Computed values

rev-vdW-DF2 run on O2W, nanosheet, bilayer, one layer rotated by 180°, O directly above O finished: interlayer binding energy of the bilayer = 0.204 J/m²
PBE run on Ge2NiPtZr2 (P-4m2, tetragonal), (2,2) superlattice (remark: doubtful: it includes the strain energy of another functional's geometry) finished: E_f = -0.84 eV/atom
PBEsol run on AlC2CdNi6 (P4/mmm, tetragonal), (1,1) superlattice finished: density of states within about 0.4 eV of the Fermi energy = 0.536 states/eV per atom
LDA run on WAs (P63mc) finished: calculated band gap = 0.00 eV
PET-MAD-S 1.6 (machine-learned potential) run on F2STa (P4/mmm, tetragonal) finished: E_f = -2.21 eV/atom
LDA run on SnSeTe, sheet, two layers, parallel, Te over Te finished: density of states within about 0.2 eV of the Fermi energy = 0.334 states/eV per atom
PET-OMat-S (machine-learned potential) run on C2N2Ta2TiW (P3m1, trigonal), (1,1) superlattice finished: E_f = -0.59 eV/atom
rev-vdW-DF2 run on MoTe2, sheet, two layers, turned 180°, Te over Mo finished: CBM depth below vacuum = 4.09 eV